| formula | space group | theory | remark | energy of mixing from SnO2 and ZrO2 in the Pa-3 structure [meV/atom] |
|---|---|---|---|---|
| SnZrO4 | P2_1/c | GGA-PBEsol | doubtful: the cell and its end members may not have kept one structure | 61.65 |